Calculated properties

crystal, system, theory, remark, core-level Hf 4f7/2 binding-energy shift (relative to the substrate's own line) [eV], initial-state part of the Hf 4f7/2 shift (relative to the substrate's own line) [eV], final-state (screening) part of the Hf 4f7/2 shift (relative to the substrate's own line) [eV]
clean (001)-oriented monoclinic HfO₂ surface, "surface Hf atom (bonded to 5 O, and to N of the adsorbate; 0.6 Å below the adsorbate-free surface's top heavy atom; one of 2 alike) beside reacted Ta(NMe2)5 (split into C8H24N4Ta (on Hf and O) and C2H6N (on Hf)), adsorbed at a surface density of 0.95 × 10¹⁴ per cm²", r2SCAN ΔSCF on r2SCAN+rVV10 geometries, "its lab check passed, but had no case like this; the surface is metastable, as it has a lower form; includes a rearrangement of the slab; other products may be lower; less sure for a transition metal in a compound", -0.50, -0.50, 0.00